Computed values

r2SCAN molecular dynamics run on adsorbate-free W(100), one impact of a neutral 8 eV He atom, incidence along the surface normal, impact parameters of 1.45 Å and 1.70 Å with respect to two first-layer W atoms, surface temperature 0 K, depth counted downward from the top host atom (remark: one trajectory, not a mean) finished: projectile d_NN (t = 24.2 fs) = 1.48 Å, projectile d_NN (t = 27.6 fs) = 1.64 Å, projectile d_NN (t = 36.5 fs) = 1.70 Å, projectile d_NN (t = 43.8 fs) = 2.32 Å, projectile d_NN (t = 47.3 fs) = 2.82 Å, projectile d_NN (t = 54.3 fs) = 3.97 Å